DFT results

Calculations on BiRuZr (F4̄3m, cubic) with DFT-PBEsol yield an electrical resistivity due to phonon scattering at 300 K along the least resistive direction of 55.25 μΩ-cm, a ρ_max/ρ_min over crystal directions of 1.00, a Ziman resistivity ρe-ph at T = 77 K of 9.88 μΩ-cm, a relative temperature coefficient of the electron-phonon resistivity, d(ln ρ)/dT, at 300 K of 0.35 % per K, a Drude scattering time τ at 300 K of 5.2 fs and a plasma frequency (PBEsol) of 4.11 eV.
Calculations on Sb₃AsO₂S₄ (P1, triclinic) with r²SCAN+D4 yield an electron effective mass of 0.47 mₑ.